hydroxylated monoclinic HfO2(-111), with 2.3 terminal OH and 2.3 bridging OH per nm², O atom (bonded to Mo) of intact adsorbed MoO2Cl2, coverage 0.76 per nm²; PBEsol ΔSCF on r2SCAN+rVV10 geometries (remark: its lab check passed, but had no case like this); BE(O 1s) relative to E$_{vac}$ of the surface prior to adsorption (single-line experimental calibration) 536.00 eV; O 1s core-level shift with respect to the substrate line 0.65 eV
hydroxylated α-Al$_2$O$_3$(0001) (15.3 bridging OH/nm²), surface O atom (bonded to H and Al, and to Al of the adsorbate; donating 2 H bonds to O; 0.2 Å above the adsorbate-free surface's top heavy atom) beside the adsorbed product of the step O-H* + AlEt3 → O-AlEt2* + C2H6, coverage 0.73 × 10¹⁴ cm⁻²; r2SCAN ΔSCF on r2SCAN+rVV10 geometries (remark: its lab check passed, but had no case like this; the product may have lower forms); BE(O 1s) relative to E$_{vac}$ of the surface prior to adsorption (single-line experimental calibration) 536.19 eV; O 1s core-level shift with respect to the substrate line 1.95 eV; initial-state component of the O 1s binding energy shift with respect to the substrate line 1.45 eV; core-hole screening contribution to the O 1s BE shift relative to the substrate signal 0.50 eV
hydroxylated α-cristobalite SiO$_2$(101) (single silanols, 4.9 OH/nm²), O atom (in C2H8GaHfO3; bonded to H and Hf; accepting an H bond from O) of the adsorbed product of the step Hf-O-H* + GaMe3 → Hf-O-GaMe2* + CH4 (earlier: HfCl4 binds at O-H and loses Cl as HCl, then H2O replaces the grafted group's Cl with OH, releasing HCl (three times)), coverage 0.61 × 10¹⁴ cm⁻²; PBEsol ΔSCF on r2SCAN+rVV10 geometries (remark: its lab check passed, but had no case like this; the product may have lower forms); BE(O 1s) relative to E$_{vac}$ of the surface prior to adsorption (single-line experimental calibration) 537.77 eV; O 1s core-level shift with respect to the substrate line -0.17 eV